DFT results

crystal & case & theory & Bader charge of C (ground state) [e] & Bader charge of C (with the core hole, counting its charge) [e] & adsorbate's gain of Bader electrons with the core hole (which overstates the charge transfer) & range of the initial-state C 1s shifts over the like atoms (highest less lowest) [eV] \\
\hline
β-Si3N4(0001) with 6.0 NH2 and 6.0 NH per nm² & C atom (in a molecule with no bond to the surface; bonded to 2 H, N and C; one of 4 alike) of intact adsorbed SiH2(NEt2)2, coverage 0.67 per nm² & r2SCAN on r2SCAN+rVV10 geometries & 0.41 & -0.74 & 0.06 & 0.18 \\